First-principles data

[revPBE] PtNi₃Al₄ (space group P4/mmm), biaxial ε∥ = +0.8%, (001) plane: density of states at the Fermi level = 0.422 states/eV per atom
[revTPSS] As2O3 (space group P-3m1): hole mass (harmonic mean over directions) = 0.834 m_e
[r²SCAN] TeSe₃ (space group Fmmm): theoretical band gap = 0.00 eV
[PET-OMat-S (machine-learned potential)] In2AlGaAs4 (space group Pm), +2.25% biaxial strain in the (010) plane: energy relative to the unstrained cell = 9.144 meV/atom, mean in-plane stress, positive in tension = 2.400 GPa
[WC] MoZrN₂ (space group P6̄m2): density of states within about 0.2 eV of the Fermi level = 0.527 states/eV per atom
[GGA-PBEsol] TaW3 (space group P2/m) (remark: doubtful: it includes the strain energy of another functional's geometry): energy of formation = -0.07 eV/atom
[GGA-PBEsol] VMo₂N₃ (space group P6̄m2), biaxial ε∥ = +1.6%, (112̄0) plane: strain normal to the (11-20) plane = -1.093 %
[rev-vdW-DF2] Pb₃Si₃C₄Ge₂ (space group P3m1), under uniaxial strain of -1% in the [11̄00] direction: mean transverse strain = 0.233 %
[GGA-PBEsol] CoPdSi₄ (space group R3̄m), under uniaxial strain of -2% in the [0001] direction (remark: doubtful: the average over energy may be far from the value at the Fermi level itself, and can even change the other way): density of states within about 0.4 eV of the Fermi level = 0.222 states/eV per atom
[PBE+D3(BJ)] Al₂SeS (space group P6̄m2): mean electron mass = 0.68 m_e
[GGA-PBE] RhCo (space group R3̄m): density of states within about 0.2 eV of the Fermi level = 1.485 states/eV per atom, mean Fermi velocity = 3.473 10⁵ m/s, spin polarisation near the Fermi level = -31.83 %, largest spin moment on one atom = 1.905 μB
[PET-OMat-S (machine-learned potential)] CdCu₃O₄ (space group P3m1) (remark: without LO-TO splitting): top optical phonon = 484 cm-1